Calculations on SrMgNI (P-3m1) with DFT (PBEsol) yield a formation energy from the elements of -0.96 eV per atom.
With DFT (r2SCAN), we obtain for antiperovskite La3AlN a volume of 26.5 Å³ per atom.
Calculations on Hg2Zn3S2Te3 (Imm2, No. 44) (-2% uniaxial deformation along [100]) with hybrid DFT (HSE06) yield a calculated minimum direct band gap of 0.577 eV, a total energy per atom referenced to zero strain of 2.151 meV per atom and a uniaxial stress σ (positive in tension) of -1.262 GPa.
Calculations on SnTiF6 (Fm-3m, No. 225) with HSE06+BSE yield an EB of the lowest-lying direct exciton of 1.090 eV and a 589 nm refractive index with excitonic contributions included of 1.836.
Calculations on Ni3Si (Pm-3m, No. 221) (-1% uniaxial deformation along [110]) with PBEsol+DMFT yield a long-time d-shell moment in the paramagnet (maximum over sites) of 0.076 μ_B, a largest instantaneous d-shell moment m_inst of 1.002 μ_B and a quasiparticle mass enhancement of 1.474.
With HSE12s, we obtain for CoNiZnGa (I-4m2, No. 119) a calculated E_gap of 0.00 eV.
With DFT (r2SCAN), we obtain for Ag2ZnSnS4 (I-42m) a volume of 22.9 Å³ per atom.
Calculations on MgCd4Te5 (I-4m2, No. 119) (-2% (001) biaxial strain) with DFT (PBEsol) yield a lowest optical phonon frequency at Γ (imaginary shown as negative) of 27.33 cm⁻¹.
Calculations on In5GaP4Sb2 (C222, No. 21) (+1% uniaxial deformation along [010]) with hybrid DFT (HSE06) yield a longest In bond length in the first coordination shell of 2.774 angstrom and an average transverse strain of -0.337 %.
With TM, we obtain for ZrTaO4F (P2221) an electron effective mass of 1.64 m0.
Calculations on MgZn4S5 (R-3m, No. 166) with GW (G0W0 from r²SCAN) yield a calculated minimum direct band gap of 1.581 eV.
Calculations on Ir2SeSF2 (Pm) with r²SCAN+rVV10 yield a volume of 16.4 Å³ per atom.